Computed values

v2-sregTM predicts that a Se-for-P substitution (Se_P) in Ti₄N₂PSb (P-6m2) (1 out of 4) has a N(E) within ~0.4 eV of EF of 0.520 states/eV per atom.

HSEsol predicts that Cu₇P (Fm-3m) has a N(E) within ~0.4 eV of EF of 0.175 states/eV per atom.

HSE06 hybrid DFT gives Ag substituting for Pt (next to 8 Nb and 4 Pt) in Nb2Pt3 (C2/m) (1 in 21) a N(E) within ~0.4 eV of EF of 0.466 states/eV per atom.

r2SCAN meta-GGA predicts that Hf3V (Fm-3m) (remark: doubtful: the run may have ended in a false, metastable or unconverged electronic or spin state) has a N(E) within ~0.4 eV of EF of 1.854 states/eV per atom and a maximum local spin moment of 0.000 μ_B.

r2SCAN meta-GGA gives a Fe-for-Ni substitution (Fe_Ni) in CoNi₂Sn₄ (R-3m) (1 out of 8) a N(E) within ~0.4 eV of EF of 0.477 states/eV per atom, a spin polarization P close to the Fermi level of -29.59 % and a maximum local spin moment of 2.388 μ_B.

optB88-vdW gives 6H-BaFeO3 (P63/mmc) a N(E) within ~0.4 eV of EF of 0.243 states/eV per atom, a spin polarization P close to the Fermi level of -72.17 % and a maximum local spin moment of 3.581 μ_B.

HSE06 hybrid DFT gives V6RhGa (Pm-3) a N(E) within ~0.4 eV of EF of 0.691 states/eV per atom.

vdW-DF-C09 gives TaMoS₄ (R3m) a N(E) within ~0.4 eV of EF of 0.347 states/eV per atom.

HISS predicts that a Cu-for-Pt substitution (Cu_Pt) in Ca₃Pt₆PdB₂ (C2/m) (1 out of 18) has a N(E) within ~0.4 eV of EF of 0.173 states/eV per atom.

HSE06 hybrid DFT gives a neutral vacant Sb site (Va_Sb) in AuSnSb₂ (I-42d) (32 atoms per supercell) a N(E) within ~0.4 eV of EF of 0.436 states/eV per atom.

r2SCAN meta-GGA predicts that Mg substituting for Ag (4-fold site) in BaAg2BiP (P4/nmm) (1 in 16) has a N(E) within ~0.4 eV of EF of 0.204 states/eV per atom.

r2SCAN meta-GGA gives Li substituting for Cu (site 2 of 3) in AuCu2Sn (Amm2) (6.25% Li) a N(E) within ~0.4 eV of EF of 0.281 states/eV per atom.

HSEsol predicts that CoNi₂Ga₆ (P-3m1) has a N(E) within ~0.4 eV of EF of 0.368 states/eV per atom.

r2SCAN meta-GGA gives a neutral vacant Au site (Va_Au) (10-fold site) in CaPd₄Au₈ (C2/m) (26 atoms per supercell) a N(E) within ~0.4 eV of EF of 0.376 states/eV per atom.

DFT-LDA gives a Cd-for-Bi substitution (Cd_Bi) in FeBi₂ (I4/mcm) (1 out of 16) a N(E) within ~0.4 eV of EF of 0.877 states/eV per atom, a spin polarization P close to the Fermi level of -55.66 % and a maximum local spin moment of 2.658 μ_B.

rVV10 gives HfPt₃Se₅Te₃ (P3m1) a N(E) within ~0.4 eV of EF of 0.344 states/eV per atom.